Crystal, Case, Theory, Remark, Barrier for 10 Å migration out of its deepest site [eV]
an extra Mg atom in amorphous ZrSiO4, "charge +2, mean over cells", DFT (r2SCAN), not checked against measurements; a learned potential made the glass, 1.92
interstitial Zn in amorphous Si2N2O, "q = 0 e, averaged over the simulation cells", PBEsol on r²SCAN geometries, "not checked against measurements; a learned potential made the glass; the guest binds to a flaw of the glass in some cells; the glass settles at the lowest site, which raises the barrier", 2.62
interstitial Co in amorphous As2Se3, "q = +1 e, averaged over the simulation cells", HSE06 on r²SCAN geometries, the same calculation in r2SCAN missed its lab check; a learned potential made the glass; the guest binds to a flaw of the glass in some cells; an electronic state is unsure; a lower path may be missing, 1.31
interstitial Sn in amorphous InGaZnO4, "q = +4 e, averaged over the simulation cells", DD-PBE0 on r²SCAN geometries, not checked against measurements; a learned potential made the glass; a lower path may be missing, 3.43
an extra Sr atom in amorphous sp²-bonded BN, "charge +2, mean over cells", HSE06 on r²SCAN geometries, "not checked against measurements; the glass is a bond-switching model; the glass settles at the lowest site, which raises the barrier", 2.86
interstitial La in amorphous Y2O3, "q = +3 e, averaged over the simulation cells", DFT (r2SCAN), "not checked against measurements; a learned potential made the glass; may be too low, as a lower state was found; a lower path may be missing", 5.21
an extra Ti atom in amorphous La2O3, "charge +4, mean over cells", PBEsol on r²SCAN geometries, "not checked against measurements; a learned potential made the glass; a saddle is unconfirmed; a lower path may be missing; the glass settles at the lowest site, which raises the barrier", 7.98
interstitial Na in amorphous Sc2O3, "q = +1 e, averaged over the simulation cells", DFT (r2SCAN), not checked against measurements; a learned potential made the glass; a lower path may be missing, 1.95
interstitial Pt in amorphous HfO2, "q = 0 e, averaged over the simulation cells", DD-PBE0 on r²SCAN geometries, not checked against measurements; a learned potential made the glass; a lower path may be missing, 3.15
an extra Pd atom in amorphous HfO2, "charge 0, mean over cells", r²SCAN+rVV10 on r²SCAN geometries, "not checked against measurements; a learned potential made the glass; may be too low, as a lower state was found", 2.46
extra Sc atom in organosilicate glass (SiCOH) with one methyl group to three Si, "q = +1 e, averaged over the simulation cells", DD-PBE0 on r²SCAN geometries, not checked against measurements; the glass is a bond-switching model; a saddle is unconfirmed; an electronic state is unsure, 2.94
extra beryllium atom in fluorosilicate glass (SiOF) with F content of 7%, "q = 0 e, averaged over the simulation cells", PBEsol on r²SCAN geometries, not checked against measurements; the glass is a bond-switching model; charge or spin leaves the guest in some cells; a lower path may be missing, 3.31
interstitial Au in amorphous Si2N2O, "q = 0 e, averaged over the simulation cells", DD-PBE0 on r²SCAN geometries, not checked against measurements; a learned potential made the glass; charge or spin leaves the guest in some cells; a lower path may be missing, 2.33
interstitial W in amorphous Zr2Al2O7, "q = 0 e, averaged over the simulation cells", HSE06 on r²SCAN geometries, not checked against measurements; a learned potential made the glass; an electronic state is unsure; a lower path may be missing, 3.55